First-principles data

- gaseous Mn(O2CH), name: (formato)manganese: ωB97X-D3(BJ) stockholder (Hirshfeld) charge on Mn 0.35 e, Hirshfeld charge on the formato ligand -0.35 e, Mn Hirshfeld spin population 5.80, Hirshfeld spin population on the formato ligand 0.20
- Mo(110) (clean surface), reaction GaMe3 → C3H8Ga* + H* (by C-H scission; GaMe3 = trimethylgallium), in-plane cell area 1.12 nm²: RPBE//r2SCAN+rVV10 (remark: r2SCAN+rVV10 missed its lab check on barriers; a lower, reacted state exists) energy barrier with respect to the adsorbed state 0.53 eV
- the aqueous reaction HF + SiH4 → SiH3F + H2, undissociated molecules at 1 mol/L in pure water, no explicit solvent: ωB97M-V/C-PCM//B3LYP-D4 (remark: checked against only a few measurements) Gibbs free energy of reaction at 25 °C -92.0 kJ/mol
- amorphous Ga2O3, O atom (neighbours Ga at 1.82 Å (which has 4 O), Ga at 1.84 Å (5 O), Ga at 1.85 Å (4 O)), defect-free, quenched sample 1: r2SCAN ΔSCF (remark: not checked against measurements; a learned potential made the glass) EB(O 1s) − ⟨EB(O 1s, defect-free film)⟩ 0.48 eV
- HfO2/SiO2 on Si(001) (model 2), O atom (bonded to 2 Si at 1.63 Å with an angle of 151°; 0.2 Å into the Si from the Si/SiO2 interface at the channel's lower face) in a stack: r2SCAN ΔSCF on HSE06 geometries (remark: atoms' shifts narrowly missed their lab check; one small model of the interface; includes this model's interface dipole) shift in oxygen 1s binding energy from the average for atoms inside the amorphous SiO2 layer atop the channel -1.40 eV
- amorphous InGaZnO4 of low density (5.53 g/cm³), O atom (bonded to 1 In, 1 Ga and 1 Zn; 2.79 Å from the defect) at an O vacancy (charge +2; the missing O was bonded to 1 In, 2 Ga and 1 Zn; nearest metals In at 2.4 Å, Ga at 2.5 Å, Zn at 2.5 Å, Ga at 2.7 Å and Ga at 3.3 Å): DFT (r2SCAN) (remark: such values missed their lab check; a learned potential made the glass) ¹⁷O C_Q 4.96 MHz, quadrupolar asymmetry parameter ηQ 0.45
- 4H-SiC (space group P63mc), Cl on C's site next to N on C's site, 4H polytype, charge +2, on the C site with 4 Si at 1.88 to 1.90 Å: DFT (r2SCAN) mean QTAIM charge q(C) of 2 atoms 4.1 Å from the centre of the defect -2.73 e
- galena (PbS) (space group Fm-3m), interstitial Ta: r2SCAN+rVV10 with HSE06 band edges + a hydrogenic model with r2SCAN's band mass (remark: a lower state may be missing; spin-orbit coupling matters here, and is left out; less sure for a partly filled d or f shell; this method missed its lab check) E(0/+1) - E_VBM 0.80 eV, E_CBM - E(0/+1) 0.00 eV